DFT-r2SCAN run on orthorhombic MgCdSnSe4 in Pnma finished: density = 5.13 g cm⁻³, energy above the lowest-energy combination of other phases = 24 meV per atom, cohesive energy Ec = 3.11 eV/atom
DFT-r2SCAN run on orthorhombic In2TiO5 in Pnma finished: density = 6.23 g cm⁻³, energy above the lowest-energy combination of other phases = 0 meV per atom, cohesive energy Ec = 5.36 eV/atom [observed: density 6280 kg/m³]
r2SCAN+rVV10 run on hexagonal Zr7Sb in P-6m2 finished: density = 7.01 g cm⁻³, cohesive energy Ec = 5.77 eV/atom, total DOS at the Fermi energy = 0.958 per eV per atom
DFT-r2SCAN run on In2WN4 in Fd-3m finished: density = 8.68 g cm⁻³, energy above the lowest-energy combination of other phases = 94 meV per atom, cohesive energy Ec = 4.73 eV/atom
DFT-r2SCAN run on PbAlF5 in P4 finished: density = 5.59 g cm⁻³, cohesive energy Ec = 4.82 eV/atom
rev-vdW-DF2 run on 2H-LiNbS2 in P63/mmc finished: density = 4.35 g cm⁻³, energy above the lowest-energy combination of other phases = -62 meV per atom
DFT-r2SCAN run on YbAuIn in P-62m finished: density = 11.66 g cm⁻³, energy above the lowest-energy combination of other phases = -43 meV per atom, cohesive energy Ec = 3.42 eV/atom, total DOS at the Fermi energy = 0.95 per eV per atom
r2SCAN+rVV10 run on orthorhombic InHSeS in Cmc21 finished: density = 4.47 g cm⁻³, energy above the lowest-energy combination of other phases = 4 meV per atom, cohesive energy Ec = 3.19 eV/atom
DFT-r2SCAN run on KNa3S4 in P-3m1 finished: density = 2.02 g cm⁻³, energy above the lowest-energy combination of other phases = 12 meV per atom, cohesive energy Ec = 3.02 eV/atom
DFT-r2SCAN run on Zr5Ti in P-62m finished: density = 6.21 g cm⁻³, energy above the lowest-energy combination of other phases = 37 meV per atom, cohesive energy Ec = 5.49 eV/atom, total DOS at the Fermi energy = 0.61 per eV per atom
DFT-r2SCAN run on RbLu2F7 in Cmmm finished: density = 5.77 g cm⁻³, energy above the lowest-energy combination of other phases = 13 meV per atom, cohesive energy Ec = 5.69 eV/atom
r2SCAN+rVV10 run on rhombohedral TlScTe2 in R-3m finished: density = 6.70 g cm⁻³, energy above the lowest-energy combination of other phases = -50 meV per atom, cohesive energy Ec = 3.95 eV/atom
r2SCAN+rVV10 run on tetragonal Ta2Fe4ZnGe in P4/mmm finished: density = 11.48 g cm⁻³, energy above the lowest-energy combination of other phases = 137 meV per atom, cohesive energy Ec = 5.33 eV/atom, total DOS at the Fermi energy = 0.40 per eV per atom
DFT-r2SCAN run on Hf2ReAg in P4/mmm finished: density = 14.54 g cm⁻³, energy above the lowest-energy combination of other phases = -2 meV per atom, cohesive energy Ec = 6.04 eV/atom, total DOS at the Fermi energy = 0.75 per eV per atom
DFT-r2SCAN run on tetragonal Hg8Nb8O25Se3 in P-4 finished: density = 7.93 g cm⁻³, cohesive energy Ec = 5.02 eV/atom
r2SCAN+rVV10 run on monoclinic LiAl2Se3I in Cm finished: density = 3.86 g cm⁻³, energy above the lowest-energy combination of other phases = 30 meV per atom, cohesive energy Ec = 3.74 eV/atom
r2SCAN+rVV10 run on monoclinic Li3YBr6 in C2/m finished: density = 3.82 g cm⁻³, energy above the lowest-energy combination of other phases = 11 meV per atom, cohesive energy Ec = 3.69 eV/atom
r2SCAN+rVV10 run on orthorhombic TlF in Cmcm finished: density = 9.04 g cm⁻³, energy above the lowest-energy combination of other phases = 22 meV per atom, cohesive energy Ec = 3.49 eV/atom [observed: TlF (Pbcm): density 8.23 g/cm³ (277 K), cohesive energy 582 kJ/mol (heats of formation)]
DFT-r2SCAN run on hexagonal LiCa2Mg3 in P63/mmc finished: density = 1.57 g cm⁻³, energy above the lowest-energy combination of other phases = 2 meV per atom, cohesive energy Ec = 1.92 eV/atom, total DOS at the Fermi energy = 0.63 per eV per atom
DFT-r2SCAN run on cubic Ba2HfGeO6 in Fm-3m finished: density = 7.88 g cm⁻³, energy above the lowest-energy combination of other phases = 44 meV per atom, cohesive energy Ec = 6.17 eV/atom
LAK run on monoclinic NaMg4AlP4 in C2/m finished: density = 2.28 g cm⁻³
DFT-r2SCAN run on hexagonal La7Cu in P-6m2 finished: density = 6.00 g cm⁻³, cohesive energy Ec = 3.92 eV/atom, total DOS at the Fermi energy = 0.931 per eV per atom
r2SCAN+rVV10 run on rhombohedral Ba2Rh3Pt in R-3m finished: density = 10.72 g cm⁻³, energy above the lowest-energy combination of other phases = -8 meV per atom, cohesive energy Ec = 5.05 eV/atom, total DOS at the Fermi energy = 0.78 per eV per atom
DFT-r2SCAN run on monoclinic Sb4(AsO4)3(PO4) in P21/m finished: density = 4.63 g cm⁻³, energy above the lowest-energy combination of other phases = 19 meV per atom, cohesive energy Ec = 4.35 eV/atom